| Compound | Space group | Functional | Remark | Result |
|---|---|---|---|---|
| promethium bromide (Pm2Br5) | P2_1/m, No. 11 | r²SCAN+rVV10 | - | total magnetization excluding 4f moments 0.00 μB per formula unit |
| Nd4Os6O19 | I23 | r2SCAN meta-GGA | - | total magnetization excluding 4f moments 2 μB per formula unit; magnetisation excluding the 4f contribution 0.065 T |
| praseodymium neptunium oxide (PrNpO4) | R-3m, No. 166 | r2SCAN meta-GGA | - | total magnetization excluding 4f moments 2 μB per formula unit; magnetisation excluding the 4f contribution 0.28 T |
| A-site-ordered perovskite PrCu3Mn4O12 | - | r²SCAN+U | 4f levels left out | total magnetization excluding 4f moments 10.00 μB per formula unit; magnetisation excluding the 4f contribution 0.60 T; Fermi-level spin polarization in percent (4f moments excluded) 100 |